First-principles data

* monoclinic Zn$_6$S$_2$Se$_3$Te in Cm, no. 8, substitutional Sb on the Se site (site 2 of 3), 1 in 9: DFT-HSE06 (remark: doubtful: it includes the strain energy of another functional's geometry) ΔE$_{sub}$ 2.98 eV
* HfZr2CN2 in I4/mmm: PET-OMAD-S (machine-learned potential) atomic volume 11.9 A^3/atom
* orthorhombic ScY$_2$N$_3$ in Immm, no. 71, substitutional Se on the N site (site 2 of 2), 3.7% Se: DFT-r2SCAN a 3.391 angstrom, lattice parameter b 4.832 angstrom, lattice constant c 10.19 angstrom, mean dopant-site bond length (CN = 6) 2.613 angstrom, atomic volume change ΔΩ/Ω$_0$ 2.349 %
* orthorhombic VTiO$_4$ in Pmma, no. 51: DFT-HSE06 (remark: doubtful) calculated bandgap 0.69 eV
* Co2As2O7 in P1, neutral F interstitial, 33-atom cell, from the pure elements: DFT-PBEsol (remark: not the ground state) formation energy -1.96 eV
* Hf5Zr2C7 in I4/mmm: DFT-r2SCAN density of states within about 0.4 eV of the Fermi energy 0.129 states/eV per atom
* orthorhombic Co$_2$CaAs$_2$ in Cmme, no. 67: PBEsol+DMFT largest lasting magnetic moment of any d shell in the paramagnetic regime 0.380 μ_B, largest instantaneous d-electron local moment 1.457 μ_B
* tetragonal Ru$_3$NbTaTi(110) surface in P4mm, no. 99, 6.5 Å film: HSE03 (remark: doubtful) density of states within about 0.2 eV of the Fermi energy 0.600 states/eV per atom